With PET-OMat-S (machine-learned potential), we obtain for NbRu$_2$Mn (space group Fm$\bar{3}$m, cubic) a volume of 15 Å³/atom.
With HLE17, we obtain for Be$_2$Zn$_2$TeS$_3$ (space group Cm, monoclinic) a mean electron effective mass of 0.32 m_e.